[r2SCAN] Pt2TiGe (Pmmn): V/N = 16.9 Å³/atom
[r2SCAN] BaIrO5 (P-1, no. 2): shear modulus μ = 28 GPa, Young's modulus = 74 GPa
[r2SCAN+U] Ba3Ni2SeO9 (P3m1, no. 156): energy lowering from the most stable collinear to a spiral spin structure = 0.7 meV per magnetic atom, spin-spiral twist rate q = 440 ° per nm, spin-spiral period = 8 angstrom, spin-spiral turn angle between the closest neighbors that turn, measured from collinear alignment = 60 deg
[r2SCAN+rVV10] LiAuSe2 (C2/m, no. 12): V/N = 21.7 Å³/atom
[r2SCAN] BePdW2O8 (P42/m, no. 84): mass density = 3.93 g/cm3, energy above the convex hull of competing phases = 109 meV atom⁻¹, cohesive energy of the solid = 5.91 eV per atom
[r2SCAN] ZrRh4In3 (I4/mmm, no. 139): mass density = 10.54 g/cm3, energy above the convex hull of competing phases = -2 meV atom⁻¹, cohesive energy of the solid = 5.02 eV per atom, DOS(EF) = 0.41 per eV per atom
[r2SCAN+rVV10] Fe2SBr2 (Cm, no. 8): calculated band gap = 1.02 eV
[r2SCAN] Ti2Ni2In (P4/mbm, no. 127): V/N = 14.7 Å³/atom
[r2SCAN] LaZnPO (102) (P4/nmm, no. 129): VBM depth below vacuum = 3.87 eV
[PET-OMat, harmonic, on a structure that the potential relaxed and DFT didn't] CuCoB2O5 (C2/c, no. 15): lowest Γ-point optical phonon frequency from a machine-learned potential (negative if imaginary) = 46 cm-1, MLIP highest zone-center phonon frequency without the non-analytical correction = 1390 cm-1, lowest vibrational wavenumber among modes that double the unit cell (machine-learned force field, negative when imaginary) = 29 cm-1, most negative phonon frequency (MLIP, 0 if no imaginary modes) = 0 cm-1, highest phonon wavenumber calculated with a machine-learning force field = 1390 cm-1, average vibrational frequency calculated with a machine-learned force field = 515 cm-1
[r2SCAN+rVV10] NiAuNO5 (P1, no. 1): E_f = -0.47 eV per atom
[r2SCAN+rVV10] AlTiS3 (C2/m, no. 12): net magnetic moment μ = 0.00 Bohr magnetons per atom
[r2SCAN] LiTiPtAl (221) (F-43m, no. 216) (remark: may be polar): surface energy = 1.95 J m⁻²
[r2SCAN+U] NiMoO3 (P6322): E_f = -1.59 eV per atom
[r2SCAN] Li7Ni2N3 (P-3m1, no. 164): mass density = 2.69 g/cm3, energy above the convex hull of competing phases = 2 meV atom⁻¹, cohesive energy of the solid = 3.32 eV per atom
[r2SCAN] Li4CaSeI4 (I4/mmm, no. 139): net magnetic moment μ = 0.00 Bohr magnetons per atom
[PBEsol+DMFT at 600 K, paramagnetic] Li2FeO3 (P21/c, no. 14), double counting: following, bands: pbesol, kelvin: 600: Eg (DMFT, paramagnetic) = 0.6 eV, maximum persistent local magnetic moment along one axis in the paramagnetic state (DMFT) = 3.81 Bohr magnetons, largest DMFT instantaneous on-site magnetic moment (z component) = 3.94 Bohr magnetons
[r2SCAN] Ti9PbSi2C6 (P63/mmc, no. 194): shear modulus μ = 130.5 GPa, Young's modulus = 315 GPa
[r2SCAN] CaAg4O3 (P-1, no. 2): mass density = 6.84 g/cm3, energy above the convex hull of competing phases = 36 meV atom⁻¹, cohesive energy of the solid = 3.66 eV per atom
[HSE06] NaAg2Fe5S9 (P21, no. 4): calculated Eg (direct) = 1.43 eV
[r2SCAN] AlMo3O6 (R32): mass density = 6.43 g/cm3, energy above the convex hull of competing phases = 120 meV atom⁻¹, cohesive energy of the solid = 5.88 eV per atom
[r2SCAN] FeCoAg2 (P4mm, no. 99): E_f = 0.06 eV per atom
[an optimally tuned hybrid (PBE-based)] Cs14(Te3)(PO4)4 (P1, no. 1): SR exact-exchange weight from optimal tuning = 34.5 %, spatial spread of the Wannier orbital on which the hybrid functional is tuned = 3.16 Å²
[r2SCAN] GdZrO4 (P-1, no. 2): mass density = 6.23 g/cm3, energy above the convex hull of competing phases = 95 meV atom⁻¹, cohesive energy of the solid = 6.87 eV per atom
[r2SCAN] Y2Nb2O7 (Fd-3m): E_f = -3.30 eV per atom
[r2SCAN] Mn5Fe2S8 (Cm, no. 8): mass density = 3.32 g/cm3, energy above the convex hull of competing phases = 32 meV atom⁻¹, cohesive energy of the solid = 4.17 eV per atom
[r2SCAN] ZrCo3Ge3 (I4/mmm, no. 139): V/N = 13.9 Å³/atom
[r2SCAN+rVV10] Au2SnMoS6 (P21/m, no. 11): mass density = 6.39 g/cm3, energy above the convex hull of competing phases = 304 meV atom⁻¹, cohesive energy of the solid = 3.74 eV per atom, DOS(EF) = 0.45 per eV per atom
[BEEF-vdW against the same mixture relaxed again] Ca3Zn2S5 (Pnma, no. 62), compare: mixture: BEEF-vdW decomposition energy ΔEd (compound minus competing-phase mixture) = 51 meV atom⁻¹
[r2SCAN] V3Mn3Fe4Si2C2 (100) (F-43m, no. 216): surface energy = 2.80 J m⁻²
[HSE06] BeB9O13(OH)3 (P1, no. 1): calculated band gap = 9.59 eV
[r2SCAN] Ca3RuInP4 (Cc, no. 9): V/N = 22.8 Å³/atom